| crystal | symmetry | case | method | remark | result |
|---|---|---|---|---|---|
| PbTi2O6 | C2/m | interstitial Pb, in equilibrium with the phases into which the crystal would decompose | r²SCAN with HSE06 band edges | further charges may be stable | defect formation energy of the +2 charge state for EF at the valence band edge -0.04 eV |
| MnRhSbO6 | C2/c | - | r²SCAN+U | - | DOS at EF 0.33 per eV per atom |
| MoFeB | Cmcm | - | r²SCAN + spin-orbit coupling | - | magnetocrystalline anisotropy coefficient 0.57 MJ/m³; MAE 0.12 meV per magnetic atom |
| MgIr2Si2 | I4/mmm | 193Ir Mössbauer spectroscopy | r2SCAN | - | QS(Ir) -5.18 mm/s; main component Vzz of the EFG tensor at Ir -33.6 ×10²¹ V/m²; Ir-site field-gradient asymmetry parameter 0.00 |